r2SCAN ΔSCF on r2SCAN+rVV10 geometries gives a C atom (in C4H10GaO; bonded to 2 H, O and C) of the adsorbed product of the step O-GaEt2* + N2O → O-GaEt(OEt)* + N2 (earlier: GaEt3 binds at O-H and loses Et as C2H6) on OH-terminated β-Ga2O3(010) with 5.8 terminal and 5.8 bridging hydroxyls per nm² (areal coverage of 0.73 per square nanometer) (remark: its lab check passed, but had no case like this; the product may have lower forms) a BE(C 1s) relative to E_vac of the surface prior to adsorption (single-line experimental calibration) of 291.33 eV.
r2SCAN ΔSCF on r2SCAN+rVV10 geometries predicts that a C atom (in C8H20HfN2; bonded to 2 H, N and C; C-N 1.45 Å, C-C 1.53 Å) of the adsorbed product of the step O-Hf(NEt2)3* + H → O-Hf(NEt2)2* + HNEt2 (earlier: Hf(NEt2)4 binds at O-H and loses NEt2 as HNEt2) on OH-terminated α-cristobalite SiO2(101) bearing 4.9 single Si–OH groups per square nanometer (areal coverage of 0.61 per square nanometer) (remark: its lab check passed, but had no case like this; the product may have lower forms) has a BE(C 1s) relative to E_vac of the surface prior to adsorption (single-line experimental calibration) of 291.01 eV.
r2SCAN ΔSCF on r2SCAN+rVV10 geometries predicts that a C atom (bonded to 3 H and N; C-N 1.46 Å; one of 5 alike) of intact adsorbed HfCp(NMe2)3 on bare bixbyite In2O3(111) (coverage 0.56 per nm²) (remark: its lab check passed, but had no case like this; at best metastable, as a reacted form is lower) has a BE(C 1s) relative to E_vac of the surface prior to adsorption (single-line experimental calibration) of 291.07 eV.
HSE06 ΔSCF on r2SCAN+rVV10 geometries gives a C atom (bonded to H, O and 2 C) of intact adsorbed AlMe2(OiPr) on clean monoclinic HfO2(-111) surface (areal coverage of 0.76 per square nanometer) (remark: its lab check passed, but had no case like this) a BE(C 1s) relative to E_vac of the surface prior to adsorption (single-line experimental calibration) of 291.89 eV.
RPBE ΔSCF on r2SCAN+rVV10 geometries predicts that a C atom (bonded to 3 F, and to Ru of the surface) of intact adsorbed CF3 on Ru(0001)-(2×2) with 0.25 ML of O in hcp sites (areal coverage of 0.99 per square nanometer) (remark: its lab check passed, but had no case like this) has an EB(C 1s) (EF = 0, calibrated to one experimental line) of 288.85 eV.
HSE06 ΔSCF on r2SCAN+rVV10 geometries gives a C atom (bonded to N and 3 C; C-N 1.48 Å, C-C 1.54 to 1.57 Å) of intact adsorbed W(NtBu)2(NMe2)2 on pristine β-Si3N4(0001) (areal coverage of 0.67 per square nanometer) (remark: its lab check passed, but had no case like this; the surface is metastable, as it has a lower form; partly dissociated, with a bond stretched by over 18%) a BE(C 1s) relative to E_vac of the surface prior to adsorption (single-line experimental calibration) of 292.60 eV.
PBEsol ΔSCF on r2SCAN+rVV10 geometries predicts that a C atom (bonded to 3 H and C; one of 8 alike) of intact adsorbed Ti(OiPr)4 on bare Mo(110) (coverage 0.65 per nm²) (remark: its lab check passed, but had no case like this) has an EB(C 1s) (EF = 0, calibrated to one experimental line) of 285.16 eV.
RPBE ΔSCF on r2SCAN+rVV10 geometries predicts that a C atom (in C6H18HfN3; bonded to 3 H and N; one of 6 alike) of the adsorbed product of the step N-H* + Hf(NMe2)4 → N-Hf(NMe2)3* + HNMe2 on θ-TaN(0001), with a full layer of NH in the places of the next N (areal coverage of 1.12 per square nanometer) (remark: its lab check passed, but had no case like this; an idealized termination; the program warned about the relaxation's electronic state; the slab is probably too thin, so it may be 0.4 eV off; the product may have lower forms; the hole is probably overscreened in this small cell) has an EB(C 1s) (EF = 0, calibrated to one experimental line) of 285.62 eV.
HSE06 ΔSCF on r2SCAN+rVV10 geometries gives a C atom (in C8H17Cu2N2; bonded to 2 N and C) of the adsorbed product of the step O-H* + [Cu(iPr-amd)]2 → O-Cu2(iPr-amd)* + HiPr-amd (iPr-amd = N,N'-diisopropylacetamidinato) on hydroxyl-covered (0001) face of alpha-Al2O3 bearing 15.3 bridged OH groups per square nanometre (areal coverage of 0.73 per square nanometer) (remark: its lab check passed, but had no case like this; the product may have lower forms; less sure, as electrons probably drifted into a level that the hole pulls down) a BE(C 1s) relative to E_vac of the surface prior to adsorption (single-line experimental calibration) of 291.00 eV.
PBEsol ΔSCF on r2SCAN+rVV10 geometries predicts that a C atom (in C4H10N; bonded to 2 H, N and C; one of 2 alike) of the adsorbed product of the step SiH2(NEt2)2 → SiH2(NEt2)* + NEt2* on clean Ge(100)-p(2×2) with buckled dimers (areal coverage of 0.78 per square nanometer) (remark: its lab check passed, but had no case like this; the product may have lower forms) has a BE(C 1s) relative to E_vac of the surface prior to adsorption (single-line experimental calibration) of 290.13 eV.
r2SCAN ΔSCF on r2SCAN+rVV10 geometries predicts that a C atom (bonded to 2 H and 2 C; one of 2 alike) of intact adsorbed trimethyl(pyrrolidino)silane on pristine Cu(111) (areal coverage of 0.67 per square nanometer) (remark: its lab check passed, but had no case like this) has an EB(C 1s) (EF = 0, calibrated to one experimental line) of 284.72 eV.
PBEsol ΔSCF on r2SCAN+rVV10 geometries predicts that a C atom (in C2H6Al; bonded to 3 H and Al, and to Zn of the surface) of the adsorbed product of the step AlMe3 → AlMe2* + Me* on bare wurtzite ZnO(10-10) (coverage 0.75 per nm²) (remark: its lab check passed, but had no case like this; the product may have lower forms) has a BE(C 1s) relative to E_vac of the surface prior to adsorption (single-line experimental calibration) of 289.14 eV.
PBEsol ΔSCF on r2SCAN+rVV10 geometries gives a C atom (bonded to 3 H and C; C-C 1.49 Å) of intact adsorbed acetylacetone (enol) on pristine Pt(111) (areal coverage of 0.94 per square nanometer) (remark: its lab check passed, but had no case like this) an EB(C 1s) (EF = 0, calibrated to one experimental line) of 284.43 eV.
PBEsol ΔSCF on r2SCAN+rVV10 geometries gives a C atom (bonded to 2 H and 2 C; one of 2 alike) of intact adsorbed BuOH on hydroxylated monoclinic ZrO2(-111), with 4.5 bridging OH per nm² (coverage 0.75 per nm²) (remark: its lab check passed, but had no case like this; a bond of the surface opens) a BE(C 1s) relative to E_vac of the surface prior to adsorption (single-line experimental calibration) of 289.97 eV.
RPBE ΔSCF on r2SCAN+rVV10 geometries gives a C atom (bonded to 3 H and B, and to Ir of the surface; one of 3 alike) of intact adsorbed BMe3 on bare Ir(111) (coverage 0.98 per nm²) (remark: its lab check passed, but had no case like this; at best metastable, as a reacted form is lower) an EB(C 1s) (EF = 0, calibrated to one experimental line) of 283.68 eV.
RPBE ΔSCF on r2SCAN+rVV10 geometries predicts that a C atom (in C2H5O; bonded to 3 H and C) of reacted EtOH (split into C2H5O (on Ti) and H (on Ti)) on bare Ti(0001) (coverage 0.84 per nm²) (remark: its lab check passed, but had no case like this; other products may be lower) has an EB(C 1s) (EF = 0, calibrated to one experimental line) of 285.22 eV.